{"compound": "CdMgTe2", "space_group": "I-42d", "system": "+3% [001] uniaxial strain", "method": "PBEsol", "V/N [A^3/atom]": 33.9}
{"compound": "O6SnSr2Zr", "space_group": "Amm2", "system": "8 GPa", "method": "rigid-ion Morse (force field)", "V/N [A^3/atom]": 13.4}